DFT results

r2SCAN predicts that an O vacancy decorated with 2 F atoms in the interfacial region of SiO2 on the polar faces of Al0.25Ga0.75N (1.0 Å into the amorphous SiO2 from interface 1, the metal face, (0001), of Al0.25Ga0.75N against SiO2) (remark: one site in one model; includes a wider rearrangement of the stack; not checked against measurements) has a binding energy (positive if bound) relative to 2 separate atoms of interstitial F 4.1 Å into the amorphous SiO2 (Fermi level at the VBM of Al0.25Ga0.75N) of 3.93 eV and a binding energy (positive if bound) relative to 2 separate atoms of interstitial F 4.1 Å into the amorphous SiO2 (Fermi level at mid-gap of Al0.25Ga0.75N) of 4.92 eV.